Calculated properties

## Na₂MnGe₂Se₆ (space group No. 140)
PBE+U results
remark: in its own antiferromagnetic order
magnetic moment: 0.0 μB per atom

## chromium(III) sulfate (Cr₂(SO₄)₃) (space group No. 148)
revPBE results
remark: in its own antiferromagnetic order
magnetic moment: 0.0 μB per atom